Simulation summary

We ran DFT-HSE06 on MnAl4As2P2Se in Imm2, no. 44 (wavelength: 248) and found that its n(248 nm, HSE06) is 3.72 and its double refraction at 248 nm calculated from HSE06 hybrid-functional bands is 0.207.

We ran DFT-HSE06 on SrPbLuTaO6 in P21, no. 4 and found that its computed electronic band gap is 4.88 eV.

When TaWN2 in P-6m2, no. 187 is calculated with DFT-PBEsol, the shear elastic modulus is 211 GPa and the E-modulus is 536 GPa.

When In2O3 in Pbcn, no. 60 is calculated with DFT-r2SCAN, the net spin moment is 0.00 μB per atom.